Simulation summary

[PBEsol] Li2PbGeS3Se (Cc): CBM effective mass = 0.35 m_e
[PBEsol] chalcopyrite CuBS2, ε_biax = -0.8% in the (100) plane: CBM effective mass = 0.44 m_e
[TASK] Si2C3 (No. 12), +1% strain applied along the [100] axis: CBM effective mass = 0.54 m_e
[LDA] half-Heusler TiNiGe (F-43m), +1.6% uniaxial strain along [111]: CBM effective mass = 0.88 m_e
[r²SCAN+D3(BJ)] Sn2S3Se (No. 156), ε_biax = +2% in the (0001) plane: CBM effective mass = 0.39 m_e
[PBEsol] weberite CrNiNa2F7, ε_biax = -1% in the (001) plane: CBM effective mass = 2.45 m_e
[mBJ] Sr2GeO2S2 (No. 12): CBM effective mass = 1.33 m_e
[HSE06] GaSc5N6 (No. 12), ε_biax = +2% in the (001) plane (remark: doubtful): CBM effective mass = 0.32 m_e
[PBEsol] rhombohedral AlF3: CBM effective mass = 0.55 m_e
[LDA] NbBiO4 (No. 141): CBM effective mass = 0.48 m_e
[PBEsol] Sn3TiS7Se (No. 160), -1% strain applied along the [0001] axis (remark: doubtful: the gap is so narrow that the bands may be inverted): CBM effective mass = 0.65 m_e
[r²SCAN+D3(BJ)] GeCl4 (No. 15): CBM effective mass = 1.12 m_e